Simulation summary

## Si (elemental silicon), single vacancy paired with F in an interstitial position, charge 0, spin 1/2, about Cs symmetry, nucleus: Si with 4 Si at 2.34 to 2.37 Å, 6.06 Å from the atom with the most spin, mean of 2 alike
PBEsol on HSE06 geometries results
remark: the isotropic part lacks core polarization
isotropic ²⁹Si hyperfine coupling a: -12.9 MHz
axial ²⁹Si hyperfine coupling b (A∥ = a + 2b): -2.56 MHz

## beta-trisilicon tetranitride, Ge-for-Si substitution, charge -1, spin 1/2, about Cs symmetry, nucleus: Si with 4 N at 1.65 to 1.74 Å, 3.03 Å from the atom with the most spin, mean of 2 alike
DD-PBE0 on HSE06 geometries results
remark: this charge is never the stable one; the isotropic part lacks core polarization
isotropic ²⁹Si hyperfine coupling a: -40.2 MHz
axial ²⁹Si hyperfine coupling b (A∥ = a + 2b): -4.43 MHz